First-principles data

DD-r²SCAN + one-dimensional multiphonon theory with HSE06 coupling gives the C–Au complex (C_{Si}–Au_{Si}) in silicon (spin-polarized, total moment 1 μB at charge state 0 and 2 μB at charge state -1) (remark: the spin is unsure; from an extrapolated curve; other routes probably dominate; such values missed their lab check badly, and real capture can be far faster) a hole capture cross-section σp at room temperature via direct multiphonon emission, defect charge q = -1 before capture of 2.5e-20 cm².
HSE06 gives C on W's site in 2H-WSe2 (P63/mmc) a ZPL energy for electron capture by the 0 charge state of 0.88 eV, a reorganization energy for electron capture by the q = 0 defect of 0.07 eV, an emission maximum assuming radiative electron capture by a center of charge 0 of 0.81 eV and a free-to-bound emission linewidth at room temperature (electron capture in charge state 0) of 0.14 eV.
HSE06 on r²SCAN+rVV10 geometries predicts that the HfS2 monolayer supported on a polar α-In2Se3-like Ga2S3 monolayer (1×1 HfS2 on the tetrahedral side of a 1×1 polar layer strained to match, P toward HfS2) (remark: not checked against measurements) has an Ev(HfS2) − Ev(polar layer) of -1.092 eV, a HfS2 VBM vs. vacuum below the polar layer of -8.657 eV, a conduction band offset ΔEc (HfS2 minus polar layer) of -1.800 eV and a conduction band minimum of HfS2 relative to the vacuum level below the polar layer of -6.574 eV.
rev-vdW-DF2 predicts that MoCl5* dissociation to MoCl4* + Cl* on O/Mo(110) with 10.7 O atoms/nm² (1.12 nm² of surface per periodic cell) (remark: this method missed its lab check on clean surfaces' barriers; it may split as it lands; a ligand has nearly left the adsorbed molecule; the layer has a lower arrangement that the search missed; the layer rearranges into a higher form than its reference, and a lower one may exist; further bonds break past the saddle) has a reverse barrier height, Eb,rev, from products at infinite separation on the surface of 2.34 eV.
r²SCAN-D4//ωB97X-D3(BJ) predicts that the reaction TiF4(g) + SiH4(g) → Ti(SiH3)F3(g) + HF(g) (remark: not checked against measurements) has a H(products) − H(reactants) at 298 K of 205.6 kJ/mol.
r²SCAN+SOC + Boltzmann transport with a constant relaxation time predicts that As2Ni4Sc (#136) (relaxed using the r2SCAN functional) (remark: the same calculation in r2SCAN missed its lab check on Hall coefficients for a constant mean free path; the mean Hall coefficient's sign depends on the scattering that is assumed; so anisotropic that a polycrystal's value can lie far from the mean) has an initial slope dρ_H/dB of the ordinary Hall resistivity for B ∥ a at 295 K (negative if electron-like) of 1.02 ×10⁻¹⁰ m³/C, a weak-field ordinary Hall constant at 295 K for a c-axis field (positive if hole-like) of 5.18 ×10⁻¹⁰ m³/C and an ordinary Hall coefficient R0 in the weak-field limit at 295 K, averaged over directions (negative for electron-like carriers) of 2.40 ×10⁻¹⁰ m³/C.
DD-r²SCAN gives Sn on Zn's site in zinc-blende ZnS (F-43m) (net spin 0 μB at charge +2 and 1 μB at charge +1) a transition level ε(2+/+) measured from the VBM of 1.86 eV and a transition level ε(2+/+) measured down from the CBM of 2.07 eV.
PBEsol gives wurtzite ZnO with Na on 4.17% of the cation sites and Y on 4.17% of the cation sites (stress-free, one quasi-random Zn44Na2Y2O48 cell, single domain) (remark: not checked against measurements) a C11 of 188 GPa, a C12 of 117 GPa, a C13 of 105 GPa, a C33 of 181 GPa and a C44 of 34 GPa.
PBEsol on r²SCAN+rVV10 geometries predicts that Y in place of Hf paired with a vacancy of O at the 180° domain wall on (010) in polar orthorhombic (Pca21) HfO2 (with the tetragonal pattern kept and the polar layers in register, charge +1, defect at (0, 0, 0) and (-0.25, -0.25, -0.25) of the non-polar parent's cell, 3-fold O site, one defect per 53 Å² of wall) (remark: not checked against measurements; uncorrected for its images' field, which can attract the wall; the defect changes its form as the wall passes) has a magnitude of the energy change of the defect from one domain to the other of 0.072 eV.
RPBE predicts that the asymmetric 35.4° grain boundary (1 -4 1)/(-11 -4 5) (Σ27) in fcc Rh (remark: not checked against measurements) has a grain boundary formation energy of 1.48 J m⁻².
r²SCAN+SOC + Boltzmann transport with a constant mean free path gives In3Sr (#194) (relaxed using the r2SCAN functional) (remark: not checked against measurements) an orbital contribution to the transverse MR ratio (3-axis avg., B·λ = 100 T·nm) of 3.2 %, an orbital contribution to the transverse MR ratio (3-axis avg., B·λ = 1000 T·nm) of 83 %, a longitudinal Lorentz-force magnetoresistance Δρ/ρ0 (three-axis mean, B × mean free path = 100 T nm) of 1.1 % and a longitudinal Lorentz-force magnetoresistance Δρ/ρ0 (three-axis mean, B × mean free path = 1000 T nm) of 18 %.
RPBE//r²SCAN+rVV10 gives the ligand transfer F* + Sn(acac)2 → acac* + SnF(acac), which hands acac to the added Al atom (originally bonded to 5 F) on α-AlF3(01-12) with one extra AlF3 formula unit (simulation cell with a 1.92 nm² cross-section parallel to the surface) (remark: not checked against measurements) an E_ads of the reactant prior to reaction (more negative = stronger binding) of 0.58 eV, a reaction energy from the separated reactants to the adsorbed products, before desorption of -1.06 eV and an energy of reaction from isolated reactants to desorbed products, with the surface in its most stable structure found of -0.05 eV.
r²SCAN with HSE06 band edges gives a W substitutional on In in ordered In0.125Al0.875N (#8) (ordered alloy, Δμ_W = -1.09 eV and Δμ_In = 0 eV relative to the elemental phases) (remark: not checked against measurements) a formation energy in the +2 charge state with the Fermi level at the valence band maximum of -2.46 eV, a formation energy in the +1 charge state with the Fermi level at the valence band maximum of -0.10 eV, a formation energy in the 0 charge state with the Fermi level at the valence band maximum of 3.74 eV, a formation energy in the -1 charge state with the Fermi level at the valence band maximum of 8.21 eV and a defect formation enthalpy with the Fermi energy at midgap of 2.07 eV.
PBE0-D3(BJ)//ωB97X-D3(BJ) gives gaseous SiH2(SMe2) (name: (dimethyl sulfide)dihydridosilicon) (remark: not checked against measurements) a vertical ionization energy of 7.48 eV, an adiabatic ionisation energy of 6.85 eV, an adiabatic electron affinity (optimised anion fragmented but still loosely held together) of 0.24 eV and a vertical detachment energy of the anion (weakly bound fragments) of 1.53 eV.
r²SCAN gives Ta (Im-3m) (in tension along [110], other stresses relaxed) (remark: past the first instability in r2SCAN) an interatomic distance for the most elongated Ta–Ta neighbor pair under 40% tensile strain of 3.603 Å.
rev-vdW-DF2 predicts that the reaction AlClI* → AlCl* + I* on Al-terminated Al3Ti(110) (remark: this method puts whole depositions too far uphill) has a surface reaction energy ΔE, each adsorbate in its own cell of 0.25 eV.